compound	functional	interatomic distance R(W-N) of the newly created bond in the first product [Å]	Mayer's bond order for the new tungsten-nitrogen bond in the first-listed product	first product's Hirshfeld charge on tungsten [e]	bond length d_H-H (new bond in product 2) [Å]	MBO(H–H) for the new bond in product 2
gas-phase protolysis WH2Cp2 + (CH3)3CNH2 → WH((CH3)3CNH)Cp2 + H2	ωB97X-D3(BJ)	2.05	1.02	0.31	0.76	1.00